compound, symmetry, system, functional, electron affinity [eV]
rhombohedral HfZr₃S₈, R3̄m, "2D slab, 3 layers thick", DFT-LDA, 5.70
Ti2N2S, Cmc21, "(010) surface, 11.8 Å film", DFT (PBEsol), 3.89
monoclinic YSbS₃, P2₁/m, "(0 1 0) facet, thickness t = 12.2 Å", hybrid DFT (HSE06), 3.21
monoclinic Zr₃Ti₂S₁₀, C2/m, "2D slab, 2 layers thick", HSE06+D3(BJ), 5.42